Relaxed structures from a DFT study of CH3 adsorbed on Si-terminated NiSi2(111) precovered with 7.8 CO per nm²

They can include metastable forms and reference structures, such as a clean host or a free molecule. Learned potentials proposed many of the starting structures, and made any amorphous part.

A slab (C10H3Ni36O9Si72), relaxed in rev-vdW-DF2 with the first 54 atoms held:
130
Lattice="11.5344 0 0 -5.7672 9.9891 0 0 0 27.5" pbc="T T F"
Si 0 2.22 6
Si 3.845 2.22 6
Si 7.69 2.22 6
Si -1.922 5.55 6
Si 1.922 5.55 6
Si 5.767 5.55 6
Si -3.845 8.879 6
Si 0 8.879 6
Si 3.845 8.879 6
Ni 1.922 1.11 6.785
Ni 5.767 1.11 6.785
Ni 9.612 1.11 6.785
Ni 0 4.44 6.785
Ni 3.845 4.44 6.785
Ni 7.69 4.44 6.785
Ni -1.922 7.769 6.785
Ni 1.922 7.769 6.785
Ni 5.767 7.769 6.785
Si 0 0 7.57
Si 3.845 0 7.57
Si 7.69 0 7.57
Si -1.922 3.33 7.57
Si 1.922 3.33 7.57
Si 5.767 3.33 7.57
Si -3.845 6.659 7.57
Si 0 6.659 7.57
Si 3.845 6.659 7.57
Si 1.922 1.11 9.139
Si 5.767 1.11 9.139
Si 9.612 1.11 9.139
Si 0 4.44 9.139
Si 3.845 4.44 9.139
Si 7.69 4.44 9.139
Si -1.922 7.769 9.139
Si 1.922 7.769 9.139
Si 5.767 7.769 9.139
Ni 0 0 9.924
Ni 3.845 0 9.924
Ni 7.69 0 9.924
Ni -1.922 3.33 9.924
Ni 1.922 3.33 9.924
Ni 5.767 3.33 9.924
Ni -3.845 6.659 9.924
Ni 0 6.659 9.924
Ni 3.845 6.659 9.924
Si 0 2.22 10.709
Si 3.845 2.22 10.709
Si 7.69 2.22 10.709
Si -1.922 5.55 10.709
Si 1.922 5.55 10.709
Si 5.767 5.55 10.709
Si -3.845 8.879 10.709
Si 0 8.879 10.709
Si 3.845 8.879 10.709
Si -1.907 3.339 12.267
Si 1.947 3.314 12.27
Si 5.787 3.303 12.28
Si 0.025 6.639 12.278
Si 3.878 6.638 12.279
Si -3.819 6.662 12.29
Si -1.916 9.942 12.299
Si 1.939 9.931 12.293
Si -5.747 9.978 12.277
Ni 0.006 2.238 13.013
Ni 3.863 2.183 13.041
Ni 7.722 2.181 12.996
Ni 5.801 5.528 13.05
Ni 1.953 5.531 13.055
Ni -1.895 5.552 13.099
Ni 0.005 8.828 13.117
Ni 3.884 8.843 13.071
Ni -3.851 8.867 13.111
Si 1.912 1.117 13.812
Si 5.787 1.077 13.798
Si 9.649 1.086 13.794
Si 3.876 4.402 13.792
Si 7.721 4.404 13.806
Si 0.027 4.434 13.884
Si 5.783 7.735 13.926
Si -1.93 7.757 13.946
Si 1.961 7.75 13.915
Si 7.725 2.157 15.291
Si 3.88 2.122 15.416
Si -0.051 2.292 15.37
Si 2.01 5.49 15.417
Si 5.825 5.501 15.42
Si -1.865 5.501 15.462
Si 0.047 8.826 15.497
Si -3.85 8.919 15.497
Si 3.892 8.889 15.454
Ni 1.894 1.143 16.093
Ni 5.821 1.06 16.092
Ni 9.632 1.095 16.105
Ni 3.924 4.346 16.079
Ni 7.733 4.341 16.11
Ni 0.075 4.455 16.299
Ni 2.027 7.699 16.301
Ni 5.801 7.712 16.347
Ni -1.971 7.774 16.331
Si 5.813 3.248 16.828
Si 1.988 3.293 16.853
Si 3.898 6.524 16.884
Si 7.707 6.545 16.867
Si 0.119 6.632 16.875
Si 3.84 0.059 16.978
Si 0.011 0.174 16.951
Si 7.674 0.522 17.298
Si 9.218 3.048 17.276
C -0.791 4.019 18.045
C 2.061 8.694 18.026
C -1.163 7.327 18.101
C 5.8 8.662 18.125
C 8.363 1.876 18.646
C 7.598 6.02 18.636
C 5.705 3.329 18.656
C 2.194 3.483 18.668
C 3.949 6.124 18.688
C 3.807 0.324 18.85
H 3.69 1.395 19.062
O -0.583 4.254 19.192
O 2.156 8.375 19.169
O -1.384 7.434 19.261
O 5.879 8.36 19.269
H -2.803 9.77 19.304
H -1.028 9.964 19.315
O 7.554 5.722 19.748
O 8.53 1.751 19.822
O 5.63 3.418 19.807
O 2.305 3.552 19.816
O 4.054 5.905 19.814

A slab (C10H3Ni36O9Si72), relaxed in rev-vdW-DF2 with the first 54 atoms held:
130
Lattice="11.5344 0 0 -5.7672 9.9891 0 0 0 27.5" pbc="T T F"
Si 0 2.22 6
Si 3.845 2.22 6
Si 7.69 2.22 6
Si -1.922 5.55 6
Si 1.922 5.55 6
Si 5.767 5.55 6
Si -3.845 8.879 6
Si 0 8.879 6
Si 3.845 8.879 6
Ni 1.922 1.11 6.785
Ni 5.767 1.11 6.785
Ni 9.612 1.11 6.785
Ni 0 4.44 6.785
Ni 3.845 4.44 6.785
Ni 7.69 4.44 6.785
Ni -1.922 7.769 6.785
Ni 1.922 7.769 6.785
Ni 5.767 7.769 6.785
Si 0 0 7.57
Si 3.845 0 7.57
Si 7.69 0 7.57
Si -1.922 3.33 7.57
Si 1.922 3.33 7.57
Si 5.767 3.33 7.57
Si -3.845 6.659 7.57
Si 0 6.659 7.57
Si 3.845 6.659 7.57
Si 1.922 1.11 9.139
Si 5.767 1.11 9.139
Si 9.612 1.11 9.139
Si 0 4.44 9.139
Si 3.845 4.44 9.139
Si 7.69 4.44 9.139
Si -1.922 7.769 9.139
Si 1.922 7.769 9.139
Si 5.767 7.769 9.139
Ni 0 0 9.924
Ni 3.845 0 9.924
Ni 7.69 0 9.924
Ni -1.922 3.33 9.924
Ni 1.922 3.33 9.924
Ni 5.767 3.33 9.924
Ni -3.845 6.659 9.924
Ni 0 6.659 9.924
Ni 3.845 6.659 9.924
Si 0 2.22 10.709
Si 3.845 2.22 10.709
Si 7.69 2.22 10.709
Si -1.922 5.55 10.709
Si 1.922 5.55 10.709
Si 5.767 5.55 10.709
Si -3.845 8.879 10.709
Si 0 8.879 10.709
Si 3.845 8.879 10.709
Si -1.867 3.319 12.274
Si 1.953 3.309 12.278
Si 5.789 3.324 12.282
Si 0.028 6.643 12.278
Si 3.863 6.64 12.274
Si -3.805 6.675 12.3
Si -5.752 9.974 12.287
Si -1.905 9.977 12.295
Si 1.931 9.97 12.273
Ni 7.732 2.219 13.003
Ni 5.807 5.552 13.033
Ni 3.832 8.849 13.048
Ni 0.045 2.206 13.085
Ni 3.873 2.203 13.068
Ni -1.881 5.524 13.057
Ni 1.945 5.528 13.051
Ni -3.83 8.903 13.106
Ni 0.022 8.856 13.086
Si 5.803 1.097 13.807
Si 9.64 1.091 13.8
Si 3.883 4.433 13.806
Si 7.724 4.441 13.817
Si -1.903 7.746 13.835
Si 5.774 7.772 13.826
Si 1.956 1.127 13.932
Si 0.035 4.419 13.922
Si 1.923 7.735 13.926
Si 7.738 2.229 15.3
Si -1.867 5.48 15.446
Si 1.967 5.509 15.432
Si 5.824 5.558 15.398
Si 3.754 8.867 15.413
Si -0.009 2.175 15.461
Si 3.889 2.166 15.472
Si -3.83 8.932 15.488
Si 0.041 8.905 15.487
Ni 5.852 1.141 16.101
Ni 9.598 1.09 16.106
Ni 3.935 4.431 16.093
Ni 7.723 4.432 16.138
Ni -1.92 7.757 16.097
Ni 5.772 7.781 16.119
Ni 0.081 4.4 16.318
Ni 1.976 1.127 16.357
Ni 1.918 7.676 16.355
Si 5.819 3.322 16.847
Si -3.822 6.664 16.814
Si 2.044 3.365 16.883
Si -0.045 6.636 16.894
Si 3.91 6.619 16.868
Si 5.626 9.915 16.94
Si -1.8 9.957 16.994
Si 7.683 0.477 17.276
Si 9.105 3.064 17.316
C -0.735 3.754 17.998
C 1.168 0.705 18.114
C 1.96 8.672 18.061
C 8.281 1.793 18.647
C 7.546 6.639 18.637
C 5.815 3.534 18.672
C 2.428 3.622 18.681
C 4.166 6.468 18.684
C -0.455 6.71 18.688
C -1.541 9.948 18.872
O -0.34 3.66 19.123
H -0.521 9.605 19.103
O 2.009 8.39 19.219
O 1.397 0.854 19.267
H 4.106 0.977 19.274
H -2.261 9.293 19.383
O 8.47 1.694 19.823
O 5.787 3.692 19.817
O 2.724 3.751 19.787
O 4.339 6.342 19.819
O 7.505 6.606 19.794
O -0.724 6.717 19.809

A slab (C9Ni36O9Si72), relaxed in rev-vdW-DF2 with the first 54 atoms held:
126
Lattice="11.5344 0 0 -5.7672 9.9891 0 0 0 27.5" pbc="T T F"
Si 0 2.22 6
Si 3.845 2.22 6
Si 7.69 2.22 6
Si -1.922 5.55 6
Si 1.922 5.55 6
Si 5.767 5.55 6
Si -3.845 8.879 6
Si 0 8.879 6
Si 3.845 8.879 6
Ni 1.922 1.11 6.785
Ni 5.767 1.11 6.785
Ni 9.612 1.11 6.785
Ni 0 4.44 6.785
Ni 3.845 4.44 6.785
Ni 7.69 4.44 6.785
Ni -1.922 7.769 6.785
Ni 1.922 7.769 6.785
Ni 5.767 7.769 6.785
Si 0 0 7.57
Si 3.845 0 7.57
Si 7.69 0 7.57
Si -1.922 3.33 7.57
Si 1.922 3.33 7.57
Si 5.767 3.33 7.57
Si -3.845 6.659 7.57
Si 0 6.659 7.57
Si 3.845 6.659 7.57
Si 1.922 1.11 9.139
Si 5.767 1.11 9.139
Si 9.612 1.11 9.139
Si 0 4.44 9.139
Si 3.845 4.44 9.139
Si 7.69 4.44 9.139
Si -1.922 7.769 9.139
Si 1.922 7.769 9.139
Si 5.767 7.769 9.139
Ni 0 0 9.924
Ni 3.845 0 9.924
Ni 7.69 0 9.924
Ni -1.922 3.33 9.924
Ni 1.922 3.33 9.924
Ni 5.767 3.33 9.924
Ni -3.845 6.659 9.924
Ni 0 6.659 9.924
Ni 3.845 6.659 9.924
Si 0 2.22 10.709
Si 3.845 2.22 10.709
Si 7.69 2.22 10.709
Si -1.922 5.55 10.709
Si 1.922 5.55 10.709
Si 5.767 5.55 10.709
Si -3.845 8.879 10.709
Si 0 8.879 10.709
Si 3.845 8.879 10.709
Si -1.873 3.321 12.278
Si 1.954 3.31 12.275
Si 5.79 3.324 12.278
Si 0.029 6.639 12.276
Si 3.866 6.639 12.273
Si -3.808 6.675 12.296
Si -5.753 9.977 12.283
Si -1.902 9.976 12.287
Si 1.937 9.968 12.269
Ni 7.728 2.213 13.013
Ni 5.805 5.551 13.032
Ni 3.837 8.847 13.05
Ni 0.041 2.21 13.081
Ni 3.876 2.203 13.071
Ni -1.886 5.529 13.069
Ni 1.95 5.531 13.054
Ni -3.83 8.906 13.101
Ni 0.028 8.855 13.082
Si 5.802 1.091 13.818
Si 9.644 1.09 13.804
Si 3.885 4.428 13.813
Si 7.719 4.438 13.819
Si -1.902 7.753 13.837
Si 5.78 7.771 13.832
Si 1.953 1.13 13.922
Si 0.036 4.422 13.925
Si 1.926 7.739 13.933
Si 7.733 2.211 15.313
Si 1.977 5.51 15.433
Si 5.827 5.556 15.392
Si 3.769 8.86 15.414
Si -0.01 2.183 15.464
Si 3.889 2.156 15.454
Si -1.871 5.477 15.46
Si 0.041 8.894 15.467
Si -3.821 8.951 15.469
Ni 5.844 1.122 16.138
Ni 9.613 1.081 16.11
Ni 3.941 4.431 16.098
Ni 7.721 4.415 16.138
Ni -1.925 7.757 16.109
Ni 5.785 7.777 16.123
Ni 0.084 4.412 16.323
Ni 1.963 1.143 16.354
Ni 1.936 7.675 16.366
Si 5.813 3.317 16.847
Si -3.825 6.658 16.808
Si 2.048 3.37 16.885
Si -0.035 6.644 16.888
Si 3.922 6.618 16.875
Si 5.653 9.912 16.947
Si -1.804 9.951 17.01
Si 7.69 0.447 17.267
Si 9.119 3.053 17.312
C -0.739 3.78 18.004
C 1.185 0.679 18.138
C 1.981 8.653 18.08
C 8.303 1.774 18.636
C 7.611 6.559 18.633
C 5.807 3.454 18.683
C 2.422 3.618 18.688
C 4.199 6.459 18.692
C -0.49 6.811 18.668
O -0.357 3.719 19.136
O 2.069 8.385 19.238
O 1.462 0.815 19.28
O 8.507 1.653 19.807
O 5.782 3.608 19.827
O 2.717 3.753 19.792
O 4.411 6.315 19.817
O 7.577 6.47 19.786
O -0.721 6.862 19.796
